Calculated properties

When 4H-SiC (0001) contacted by ZrW<sub>2</sub> is calculated with r2SCAN with HSE06 band edges (remark: this method failed its lab check), the electron barrier is 1.13 eV and the hole barrier is 2.00 eV.

When CdSe (000-1) contacted by ScGa<sub>2</sub> is calculated with r2SCAN with HSE06 band edges (remark: this method failed its lab check), the electron barrier is 0.28 eV and the hole barrier is 1.14 eV.

When the LiPd (10-10)/tetragonal PbTiO<sub>3</sub> (100) interface is calculated with r2SCAN+rVV10 with HSE06 band edges (remark: this method failed a lab check: a barrier's change between two metals on one substrate), the electron barrier is 0.38 eV and the hole barrier is 2.48 eV.

We ran r2SCAN+rVV10 with HSE06 band edges on the CuAl<sub>2</sub> (211)/KDyS<sub>2</sub> (10-14) interface (remark: this method failed a lab check: a barrier's change between two metals on one substrate; 4f levels left out) and found that its electron barrier is 0.54 eV and its hole barrier is 2.62 eV.